Calculated properties

Compound	Space group	Method	Remark	Formation energy referenced to the F-43m phases of BN and AlN [meV atom⁻¹]
AlBN2	P-4m2	rev-vdW-DF2	doubtful: the cell and its end members may not have kept one structure	335.6